First-principles data

Within HSE06, interstitial O in a stack of orthorhombic Hf0.5Zr0.5O2 between TiN(111) electrodes with 5.6 more O per nm² (d = 1.2 Å from the electrode's outermost plane, interface 1, 6.3×10¹³ cm^-2) (remark: one site in one model; the defect moves or rebonds away from this site; run without spin; not checked against measurements) is found to have a defect formation energy, EF set by the metal electrode, μ from the total energy of the O2 molecule of -4.39 eV.
Within LAK, an O vacancy in a TaN(001)/amorphous HfO2/TaN(001) stack (2.1 Å from the outermost atomic plane of the electrode at interface 1, coordinated by 3 Hf and 1 Ta, 8.0×10¹³ cm⁻²) (remark: one site in one model; not checked against measurements) is found to have a defect formation energy, EF set by the metal electrode, μ from the total energy of the O2 molecule of 6.50 eV, a scavenging energy for moving this site's O to an interstitial site inside the electrode (negative = favourable) of 5.39 eV, an O scavenging energy with this site's O substituting at an already empty N site in the electrode (negative = energy gain) of 5.10 eV and an energy to move O from this site to the nearer interface (negative if favorable) of 1.23 eV.
interstitial O in a stack with an a-Al2O3 dielectric, TaN(001) top and bottom electrodes and 4.8 extra O per nm² (d = 2.0 Å from the electrode's outermost plane, interface 2, 8.0×10¹³ cm^-2) was studied in HSE06 (remark: one site in one model; the defect moves or rebonds away from this site; includes a wider rearrangement of the stack; not checked against measurements), where its defect formation energy, EF set by the metal electrode, μ from the total energy of the O2 molecule equals -2.81 eV.
N at the position of one O atom in amorphous Al2O3 between Mo(110) electrodes (1.1 Å from the outermost atomic plane of the electrode at interface 1, coordinated by 1 Al and 3 Mo, 8.9×10¹³ cm⁻²) was studied in HSE06 (remark: one site in one model; not checked against measurements), where its E_f at the electrode's EF (N2 and O2 molecule references) equals 2.51 eV.
Within HSE06, Y on Hf's site in a stack of monoclinic HfO2(001) between Ti3AlC(001) electrodes (2.9 Å from the electrode's outer plane at interface 1, at a site bonded to 6 O, 7.5×10¹³ per cm²) (remark: one site in one model; run without spin; a hybrid's energy for a metal is a doubtful reference; not checked against measurements) is found to have a formation energy at the electrode's Fermi level (against hcp Y and hcp Hf) of -1.39 eV.
Within LAK, interstitial O in a stack with an a-HfO2 dielectric, TiN(001) top and bottom electrodes and 5.2 extra O per nm² (d = 1.5 Å from the electrode's outermost plane, interface 1, 8.6×10¹³ cm^-2) (remark: one site in one model; includes another atom's leaving its site; includes a wider rearrangement of the stack; not checked against measurements) is found to have a defect formation energy, EF set by the metal electrode, μ from the total energy of the O2 molecule of -1.80 eV.
Within PBEsol, interstitial N in an amorphous SiO2 stack with Mo(110) electrodes on both sides and 1.8 extra O per nm² (8.9×10¹³ cm⁻² in the outer plane of the electrode at interface 1) (remark: one site in one model; includes a wider rearrangement of the stack; not checked against measurements) is found to have a defect formation energy, EF set by the metal electrode, μ from the total energy of the N2 molecule of -1.92 eV.
an O vacancy in an W(110)–m-HfO2(010)–W(110) sandwich containing 5.6 surplus O atoms per nm² (1.9 Å from the outermost atomic plane of the electrode at interface 2, coordinated by 2 Hf and 1 W, 9.4×10¹³ cm⁻²) was studied in LAK (remark: one site in one model; not checked against measurements), where its defect formation energy, EF set by the metal electrode, μ from the total energy of the O2 molecule equals 4.46 eV, its scavenging energy for moving this site's O to an interstitial site inside the electrode (negative = favourable) equals 5.11 eV and its energy to move O from this site to the nearer interface (negative if favorable) equals 0.62 eV.
Within LAK, substitutional N on the O site in a Mo(110)/monoclinic HfO2(010)/Mo(110) stack with 5.6 excess O atoms per nm² (1.7 Å from the outermost atomic plane of the electrode at interface 1, coordinated by 2 Hf and 1 Mo, 9.4×10¹³ cm⁻²) (remark: one site in one model; not checked against measurements) is found to have an E_f at the electrode's EF (N2 and O2 molecule references) of 3.10 eV.
Within r2SCAN, substitutional Si on the Hf site in the Pt(111)/m-HfO2(010)/Pt(111) metal–insulator–metal stack (interface 1, m-HfO2 side, 3.2 Å from the electrode's surface plane, site bonded to 7 O, 9.4×10¹³ /cm²) (remark: one site in one model; the defect moves or rebonds away from this site; not checked against measurements) is found to have a formation energy E_f with EF set by the electrode (Si and hcp Hf references) of 2.84 eV.
an O vacancy in an Ru(0001)–a-SiO2–Ru(0001) sandwich containing 1.1 surplus O atoms per nm² (interface #2, 6.4 Å from the electrode's outermost atomic layer, in amorphous SiO2, CN = 2 (Si), 10.5×10¹³/cm²) was studied in HSE06 (remark: one site in one model; run without spin; not checked against measurements), where its defect formation energy, EF set by the metal electrode, μ from the total energy of the O2 molecule equals 5.55 eV, its scavenging energy for moving this site's O to an interstitial site inside the electrode (negative = favourable) equals 6.71 eV and its energy to move O from this site to the nearer interface (negative if favorable) equals 2.68 eV.
N at the position of one O atom in amorphous Al2O3 between Ru(0001) electrodes (interface #1, 8.4 Å from the electrode's outermost atomic layer, in amorphous Al2O3, CN = 3 (Al), 10.5×10¹³/cm²) was studied in HSE06 (remark: one site in one model; includes a wider rearrangement of the stack; a lone defect's would differ; run without spin; not checked against measurements), where its E_f at the electrode's EF (N2 and O2 molecule references) equals 3.44 eV.
Within LAK, oxygen vacancy defect in an amorphous ZrO2 capacitor with top and bottom Pt(111) electrodes (interface #1, 7.7 Å from the electrode's outermost atomic layer, in amorphous ZrO2, CN = 4 (Zr), 9.9×10¹³/cm²) (remark: one site in one model; the defect moves or rebonds away from this site; includes another atom's leaving its site; includes a wider rearrangement of the stack; a lone defect's would differ; run without spin; not checked against measurements) is found to have a defect formation energy, EF set by the metal electrode, μ from the total energy of the O2 molecule of 2.26 eV, a scavenging energy for moving this site's O to an interstitial site inside the electrode (negative = favourable) of 3.16 eV and an energy to move O from this site to the nearer interface (negative if favorable) of 0.93 eV.
La_Al in an amorphous-Al2O3 stack with TiN(001) electrodes on both sides (3.0 Å from the electrode's outer plane at interface 1, at a site bonded to 4 O, 8.6×10¹³ per cm²) was studied in HSE06 (remark: one site in one model; includes a wider rearrangement of the stack; a hybrid's energy for a metal is a doubtful reference; not checked against measurements), where its formation energy at the electrode's Fermi level (against double hcp La and fcc Al) equals -0.77 eV.
Within LAK, an O vacancy in an W(110)–a-Al2O3–W(110) sandwich containing 6.2 surplus O atoms per nm² (interface #1, 7.5 Å from the electrode's outermost atomic layer, in amorphous Al2O3, CN = 3 (Al), 8.8×10¹³/cm²) (remark: one site in one model; includes a wider rearrangement of the stack; a lone defect's would differ; not checked against measurements) is found to have a defect formation energy, EF set by the metal electrode, μ from the total energy of the O2 molecule of 5.85 eV, a scavenging energy for moving this site's O to an interstitial site inside the electrode (negative = favourable) of 6.64 eV and an energy to move O from this site to the nearer interface (negative if favorable) of 1.55 eV.
Cl on O's site in a stack of amorphous HfO2 and amorphous SiO2 between TiN(001) electrodes with 1.7 more O per nm² (2.4 Å from the electrode's outer plane at interface 1 (with the amorphous HfO2), at a site bonded to 2 Hf + 1 Ti, 8.6×10¹³ per cm²) was studied in PBEsol (remark: one site in one model; includes a wider rearrangement of the stack; not checked against measurements), where its E_f at the electrode's EF (Cl2 and O2 molecule references) equals 4.28 eV.
Within HSE06, interstitial fluorine in an orthorhombic-phase Hf0.5Zr0.5O2 stack with (001)-oriented tungsten top and bottom electrodes (d = 1.9 Å from the electrode's outermost plane, interface 1, 7.5×10¹³ cm^-2) (remark: one site in one model; not checked against measurements) is found to have a defect formation energy, EF set by the metal electrode, μ from the total energy of the F2 molecule of -4.31 eV.
substitutional F on the N site in the TiN(001)/m-ZrO2(010)/TiN(001) MIM stack, O-rich by 5.5 per nm² (topmost electrode plane facing the oxide at interface 1, 5 Ti ligands, Ns = 9.2×10¹³ cm⁻²) was studied in r2SCAN (remark: one site in one model; not checked against measurements), where its E_f at the electrode's EF (F2 and N2 molecule references) equals -2.33 eV.
N substituting for O in a stack of amorphous SiO2 sandwiched between TaN(001) electrodes, with 4.0 nm⁻² of excess O (2.3 Å from the outermost atomic plane of the electrode at interface 1, coordinated by 1 Si and 1 Ta, 8.0×10¹³ cm⁻²) was studied in r2SCAN (remark: one site in one model; not checked against measurements), where its E_f at the electrode's EF (N2 and O2 molecule references) equals 2.79 eV.
V_O in TiN(001)/a-Ta2O5/TiN(001) with 5.2 additional O/nm² (1.9 Å from the outermost atomic plane of the electrode at interface 2, coordinated by 1 Ta and 1 Ti, 8.6×10¹³ cm⁻²) was studied in LAK (remark: one site in one model; only metastable here; not checked against measurements), where its defect formation energy, EF set by the metal electrode, μ from the total energy of the O2 molecule equals 3.45 eV, its energy to scavenge this O into the electrode by exchange with an inner N, which moves towards or into the interface (ΔE < 0 favourable) equals 3.80 eV, its O scavenging energy with this site's O substituting at an already empty N site in the electrode (negative = energy gain) equals -1.15 eV and its energy to move O from this site to the nearer interface (negative if favorable) equals 0.08 eV.
Within HSE06, oxygen vacancy defect in an amorphous HfO2 capacitor with top and bottom Ru(0001) electrodes (interface #1, 3.3 Å from the electrode's outermost atomic layer, in amorphous HfO2, CN = 3 (Hf), 10.5×10¹³/cm²) (remark: one site in one model; run without spin; not checked against measurements) is found to have a defect formation energy, EF set by the metal electrode, μ from the total energy of the O2 molecule of 5.22 eV, a scavenging energy for moving this site's O to an interstitial site inside the electrode (negative = favourable) of 6.29 eV and an energy to move O from this site to the nearer interface (negative if favorable) of 1.73 eV.